| crystal | system | functional | remark | result |
|---|---|---|---|---|
| clean Cu(111) | SiH3(NSi2H6) adsorbed on a full inhibitor layer of aniline (bound by aniline → C6H6N* + ½ H2; 5.4 per nm²), less one molecule per cell,, simulation cell cross-section 1.48 nm² | transition-state theory on optB88-vdW//r2SCAN+rVV10 | not checked against measurements; with estimated vibrations | log10(k<sub>des</sub>/s⁻¹) for molecular desorption at 150 °C 11.3; log10(k<sub>des</sub>/s⁻¹) for molecular desorption at 250 °C 12.3; log10(k<sub>des</sub>/s⁻¹) for molecular desorption at 350 °C 12.9 |
| amorphous HfO<sub>2</sub> surface with an OH density of 6.7 nm⁻² | reaction Si3H8 → SiH2(SiH3)* + SiH3*, simulation cell cross-section 1.19 nm² | ωB97M-V//r2SCAN+rVV10 | not checked against measurements; one patch of a glass that a learned potential made; other bonds change too | final-state energy with products adsorbed, relative to reactants at infinite separation -0.60 eV |
| clean TiN(100) | reaction [C4H9S]* + TiI4 → I* + [C4H9S]TiI3* at a full inhibitor layer of butanethiol (bound by BuSH → C4H9S* + ½ H2; 5.6 per nm²), less one molecule per cell,, simulation cell cross-section 1.78 nm² | rev-vdW-DF2//r2SCAN+rVV10 | not checked against measurements; in the adsorbed product the ligand only bridges to the surface; other bonds change too; the reference layer relaxed to a lower form | final-state energy with products adsorbed, relative to reactants at infinite separation 1.10 eV |
| amorphous SiO2 with 4.1 OH per nm² | tricarbonyl(trimethylenemethane)ruthenium adsorbed on a full inhibitor layer of benzoic acid (bound by PhCOOH + OH* → C7H5O2* + H2O; 3.4 per nm²), less one molecule per cell,, 1.45 nm² cell | HSE06-D3(BJ)//r2SCAN+rVV10 | not checked against measurements; one patch of a glass that a learned potential made; the slab has a lower form | energy change on adsorption of the intact molecule (negative if bound) -0.87 eV |